Calculated properties

| crystal | space group | system | functional | remark | result |
|---|---|---|---|---|---|
| In3GaPSb3 | R3m | - | r2SCAN meta-GGA | - | lattice constant a 4.446 Å; c 43.71 Å |
| PdAg5(100) | Cmmm | 4.0 Å film | vdW-DF2 | doubtful | mean density of states in a window of roughly ±0.2 eV centred on EF 0.310 states/eV per atom |